Computed values

With PBEsol+D3, we obtain for the (11-20) face of Na3Cl2Br (space group P-6m2, no. 187) (film 6.0 angstroms in thickness) a calculated min. direct gap of 4.323 eV.